Computed values

With PET-MAD-S 1.6 (machine-learned potential), we obtain for ZnCd$_{2}$Mg$_{2}$Se$_{5}$ in I$\bar{4}$m2, no. 119 a G$_{H}$ of 18.87 GPa, a modulus of elasticity (Hill average) of 50.30 GPa, an elastic stiffness constant C$_{11}$ of 80.28 GPa, an elastic stiffness constant C$_{12}$ of 26.53 GPa, an elastic stiffness constant C$_{13}$ of 42.80 GPa and an elastic stiffness constant C$_{33}$ of 66.44 GPa.
With PBEsol, we obtain for Na2TlInF6 in R3 a G$_{H}$ of 12.54 GPa, a modulus of elasticity (Hill average) of 33.39 GPa, an elastic stiffness constant C$_{11}$ of 54.54 GPa, an elastic stiffness constant C$_{12}$ of 28.75 GPa and an elastic stiffness constant C$_{13}$ of 22.89 GPa.
With r2SCAN+D3(BJ), we obtain for AlPSe$_{3}$ in C2/m, no. 12 a G$_{H}$ of 11.68 GPa, a modulus of elasticity (Hill average) of 29.85 GPa and a ν (Hill average) of 0.278.
With PBEsol, we obtain for MoLuO$_{4}$F in P$\bar{1}$, no. 2 a G$_{H}$ of 26.42 GPa, a modulus of elasticity (Hill average) of 70.34 GPa, a ν (Hill average) of 0.331, a longitudinal wave velocity of the polycrystalline aggregate of 4.422 km s⁻¹ and a v$_{t}$ (polycrystal) of 2.220 km s⁻¹.
Calculations on InZnY$_{2}$ in P4/mmm, no. 123 with MACE-MPA-0 (machine-learned potential) yield a G$_{H}$ of 28.44 GPa, a modulus of elasticity (Hill average) of 73.37 GPa, an elastic stiffness constant C$_{11}$ of 82.48 GPa, an elastic stiffness constant C$_{12}$ of 42.93 GPa, an elastic stiffness constant C$_{13}$ of 48.87 GPa and an elastic stiffness constant C$_{33}$ of 77.32 GPa.
Calculations on HgMg$_{2}$I$_{6}$ in C2/m, no. 12 with rVV10 yield a G$_{H}$ of 7.87 GPa, a modulus of elasticity (Hill average) of 20.84 GPa and a ν (Hill average) of 0.324.
Calculations on Mg$_{3}$BaO$_{4}$ in Pm$\bar{3}$m, no. 221 with PBEsol yield a G$_{H}$ of 62.22 GPa, a modulus of elasticity (Hill average) of 157.3 GPa, a ν (Hill average) of 0.264, a longitudinal wave velocity of the polycrystalline aggregate of 6.763 km s⁻¹, a v$_{t}$ (polycrystal) of 3.831 km s⁻¹ and a θ$_{D}$ from the mean sound velocity of 533.6 K.
With PET-OMAD-S (machine-learned potential), we obtain for monoclinic nickel diphosphide in C2/c, no. 15 a G$_{H}$ of 64.85 GPa, a modulus of elasticity (Hill average) of 165.2 GPa, an energy relative to the pyrite phase of 69.49 meV/atom, a ν (Hill average) of 0.274, a longitudinal wave velocity of the polycrystalline aggregate of 6.686 km s⁻¹ and a v$_{t}$ (polycrystal) of 3.733 km s⁻¹.
With PET-OMAD-S (machine-learned potential), we obtain for BiLuLi$_{2}$Te$_{4}$ in P2/m, no. 10 a G$_{H}$ of 16.79 GPa, a modulus of elasticity (Hill average) of 42.34 GPa, a ν (Hill average) of 0.261, a longitudinal wave velocity of the polycrystalline aggregate of 2.758 km s⁻¹, a v$_{t}$ (polycrystal) of 1.570 km s⁻¹ and a θ$_{D}$ from the mean sound velocity of 171.8 K.
Calculations on Ni$_{5}$Sc in F$\bar{4}$3m, no. 216 with PET-OMat-S (machine-learned potential) yield a G$_{H}$ of 75.01 GPa, a modulus of elasticity (Hill average) of 194.8 GPa, an elastic stiffness constant C$_{11}$ of 245.1 GPa, an elastic stiffness constant C$_{12}$ of 119.2 GPa, an elastic stiffness constant C$_{44}$ of 84.35 GPa and a ν (Hill average) of 0.298.
With PBEsol, we obtain for InCuLa$_{4}$ in P4/mmm, no. 123 a G$_{H}$ of 10.02 GPa, a modulus of elasticity (Hill average) of 26.46 GPa, an elastic stiffness constant C$_{11}$ of 59.97 GPa, an elastic stiffness constant C$_{12}$ of 27.39 GPa, an elastic stiffness constant C$_{13}$ of 28.83 GPa and an elastic stiffness constant C$_{33}$ of 21.55 GPa.
With PET-OMat-S (machine-learned potential), we obtain for Mn$_{2}$NbSc in P4/mmm, no. 123 a G$_{H}$ of 54.33 GPa, a modulus of elasticity (Hill average) of 137.9 GPa, an elastic stiffness constant C$_{11}$ of 198.3 GPa, an elastic stiffness constant C$_{12}$ of 49.99 GPa, an elastic stiffness constant C$_{13}$ of 53.79 GPa and an elastic stiffness constant C$_{33}$ of 186.8 GPa.
Calculations on NbTaAs$_{2}$P$_{2}$ in Cm, no. 8 with r²SCAN yield a G$_{H}$ of 109.2 GPa, a modulus of elasticity (Hill average) of 264.3 GPa, a ν (Hill average) of 0.211, a longitudinal wave velocity of the polycrystalline aggregate of 6.147 km s⁻¹, a v$_{t}$ (polycrystal) of 3.722 km s⁻¹ and a θ$_{D}$ from the mean sound velocity of 475.8 K.
With PET-MAD-S 1.6 (machine-learned potential), we obtain for InPS$_{2}$Se$_{2}$ in P1, no. 1 a G$_{H}$ of 11.88 GPa, a modulus of elasticity (Hill average) of 29.90 GPa, a ν (Hill average) of 0.258, a longitudinal wave velocity of the polycrystalline aggregate of 3.111 km s⁻¹, a v$_{t}$ (polycrystal) of 1.776 km s⁻¹ and a θ$_{D}$ from the mean sound velocity of 195.8 K.
With PET-OMAD-S (machine-learned potential), we obtain for Pb$_{6}$S$_{5}$ in C2/m, no. 12 a G$_{H}$ of 18.24 GPa, a modulus of elasticity (Hill average) of 47.85 GPa, a ν (Hill average) of 0.312, a longitudinal wave velocity of the polycrystalline aggregate of 2.902 km s⁻¹, a v$_{t}$ (polycrystal) of 1.518 km s⁻¹ and a θ$_{D}$ from the mean sound velocity of 169.0 K.
Calculations on Ga$_{6}$RuFe in Pmn2$_{1}$, no. 31 with PET-OMat-S+D3(BJ) (machine-learned potential) yield a G$_{H}$ of 62.75 GPa, a modulus of elasticity (Hill average) of 158.3 GPa, a max. Γ phonon freq. (computed cell) of 335.7 cm⁻¹, an alloy formation enthalpy from the P42/mnm parent compounds FeGa$_{3}$ and RuGa$_{3}$ of 7.996 meV/atom, a ν (Hill average) of 0.261 and a longitudinal wave velocity of the polycrystalline aggregate of 5.192 km s⁻¹.
Calculations on BiMoN3 in Pmc21 with PET-OMat-S+D3(BJ) (machine-learned potential) yield a G$_{H}$ of 39.96 GPa, a modulus of elasticity (Hill average) of 103.5 GPa, a ν (Hill average) of 0.296, a longitudinal wave velocity of the polycrystalline aggregate of 4.070 km s⁻¹, a v$_{t}$ (polycrystal) of 2.192 km s⁻¹ and a θ$_{D}$ from the mean sound velocity of 303.4 K.
With PET-OMAD-S (machine-learned potential), we obtain for Hg2Cd2SeTe3 in Fmm2 a G$_{H}$ of 12.35 GPa, a modulus of elasticity (Hill average) of 33.80 GPa, a ν (Hill average) of 0.368, a longitudinal wave velocity of the polycrystalline aggregate of 2.938 km s⁻¹, a v$_{t}$ (polycrystal) of 1.341 km s⁻¹ and a θ$_{D}$ from the mean sound velocity of 140.5 K.
With SevenNet-l3i5+D3(BJ) (machine-learned potential), we obtain for PtCaAs$_{2}$O$_{8}$ in C2/m, no. 12 a G$_{H}$ of 36.17 GPa, a modulus of elasticity (Hill average) of 92.06 GPa, a ν (Hill average) of 0.273, a longitudinal wave velocity of the polycrystalline aggregate of 4.638 km s⁻¹, a v$_{t}$ (polycrystal) of 2.593 km s⁻¹ and a θ$_{D}$ from the mean sound velocity of 363.6 K.
With SevenNet-0 (machine-learned potential), we obtain for Mg$_{3}$Cd$_{3}$S$_{5}$Te in P3m1, no. 156 a G$_{H}$ of 14.56 GPa, a modulus of elasticity (Hill average) of 39.64 GPa, an elastic stiffness constant C$_{11}$ of 67.28 GPa, an elastic stiffness constant C$_{12}$ of 39.23 GPa, an elastic stiffness constant C$_{13}$ of 34.61 GPa and an elastic stiffness constant C$_{33}$ of 78.50 GPa.
With r²SCAN, we obtain for InN (indium mononitride) in F$\bar{4}$3m, no. 216 a G$_{H}$ of 55.20 GPa, a modulus of elasticity (Hill average) of 146.3 GPa, an elastic stiffness constant C$_{11}$ of 178.4 GPa, an elastic stiffness constant C$_{12}$ of 120.2 GPa, an elastic stiffness constant C$_{44}$ of 84.55 GPa and a max. Γ phonon freq. (computed cell) of 573.8 cm⁻¹.
Calculations on MnCaS$_{2}$O$_{8}$ in C2/m, no. 12 with B3LYP yield a G$_{H}$ of 31.60 GPa, a modulus of elasticity (Hill average) of 79.61 GPa, a maximum spin magnetic moment on a single atom of 4.418 μB, a ν (Hill average) of 0.260, a longitudinal wave velocity of the polycrystalline aggregate of 5.750 km s⁻¹ and a v$_{t}$ (polycrystal) of 3.277 km s⁻¹.
With PET-OMAD-S (machine-learned potential), we obtain for AuSr$_{3}$N in Pm$\bar{3}$m, no. 221 a G$_{H}$ of 24.07 GPa, a modulus of elasticity (Hill average) of 60.94 GPa, an elastic stiffness constant C$_{11}$ of 88.42 GPa, an elastic stiffness constant C$_{12}$ of 20.88 GPa, an elastic stiffness constant C$_{44}$ of 19.14 GPa and a ν (Hill average) of 0.266.
With MACE-MPA-0 (machine-learned potential), we obtain for Ba2Sr2As2O in I4/mmm a G$_{H}$ of 26.68 GPa, a modulus of elasticity (Hill average) of 65.45 GPa, an elastic stiffness constant C$_{11}$ of 87.84 GPa, an elastic stiffness constant C$_{12}$ of 23.55 GPa, an elastic stiffness constant C$_{13}$ of 18.43 GPa and an elastic stiffness constant C$_{33}$ of 66.65 GPa.
Calculations on In$_{6}$P$_{5}$As in Pmm2, no. 25 with PET-OMAD-S (machine-learned potential) yield a G$_{H}$ of 30.32 GPa, a modulus of elasticity (Hill average) of 78.37 GPa, a ν (Hill average) of 0.292, an empirically estimated Vickers hardness of 4.579 GPa, a longitudinal wave velocity of the polycrystalline aggregate of 4.584 km s⁻¹ and a v$_{t}$ (polycrystal) of 2.484 km s⁻¹.
Calculations on At2 H1 La1 in P6_3/mmc, No. 194 with rVV10 yield a G$_{H}$ of 14.61 GPa, a modulus of elasticity (Hill average) of 36.95 GPa, an elastic stiffness constant C$_{11}$ of 64.41 GPa, an elastic stiffness constant C$_{12}$ of 18.28 GPa and an elastic stiffness constant C$_{13}$ of 11.18 GPa.
Calculations on Co$_{8}$RhNi in P4/m, no. 83 with SevenNet-0 (machine-learned potential) yield a G$_{H}$ of 61.54 GPa, a modulus of elasticity (Hill average) of 166.7 GPa, a max. Γ phonon freq. (computed cell) of 246.7 cm⁻¹, an alloy formation enthalpy from the I4/m parent compounds RhCo$_{4}$ and NiCo$_{4}$ of 6.255 meV/atom, a ν (Hill average) of 0.355 and a longitudinal wave velocity of the polycrystalline aggregate of 5.393 km s⁻¹.
Calculations on zircon-type BTaO$_{4}$ with PET-OMAD-S (machine-learned potential) yield a G$_{H}$ of 154.9 GPa, a modulus of elasticity (Hill average) of 392.4 GPa, an elastic stiffness constant C$_{11}$ of 563.9 GPa, an elastic stiffness constant C$_{12}$ of 37.00 GPa, an elastic stiffness constant C$_{13}$ of 186.6 GPa and an elastic stiffness constant C$_{33}$ of 610.0 GPa.
With SevenNet-l3i5 (machine-learned potential), we obtain for SnGe$_{4}$SSe$_{4}$ in R3m, no. 160 a G$_{H}$ of 14.66 GPa, a modulus of elasticity (Hill average) of 38.28 GPa, an elastic stiffness constant C$_{11}$ of 74.33 GPa, an elastic stiffness constant C$_{12}$ of 28.49 GPa, an elastic stiffness constant C$_{13}$ of 26.52 GPa and an elastic stiffness constant C$_{33}$ of 28.01 GPa.
Calculations on InHg$_{2}$AgTe$_{4}$ in I$\bar{4}$2m, no. 121 with LDA yield a G$_{H}$ of 15.10 GPa, a modulus of elasticity (Hill average) of 40.98 GPa, an elastic stiffness constant C$_{11}$ of 59.62 GPa, an elastic stiffness constant C$_{12}$ of 41.79 GPa, an elastic stiffness constant C$_{13}$ of 41.78 GPa and an elastic stiffness constant C$_{33}$ of 58.93 GPa.
Calculations on Zn$_{3}$ZrTi$_{2}$ in P4/mmm, no. 123 with PBEsol yield a G$_{H}$ of 50.56 GPa, a modulus of elasticity (Hill average) of 133.4 GPa, an elastic stiffness constant C$_{11}$ of 147.6 GPa, an elastic stiffness constant C$_{12}$ of 108.6 GPa, an elastic stiffness constant C$_{13}$ of 111.9 GPa and an elastic stiffness constant C$_{33}$ of 149.2 GPa.
Calculations on Zr2GaC in R3m with PET-OMat-S (machine-learned potential) yield a G$_{H}$ of 69.96 GPa, a modulus of elasticity (Hill average) of 174.1 GPa, an elastic stiffness constant C$_{11}$ of 226.9 GPa, an elastic stiffness constant C$_{12}$ of 72.08 GPa, an elastic stiffness constant C$_{13}$ of 59.79 GPa and an elastic stiffness constant C$_{33}$ of 190.4 GPa.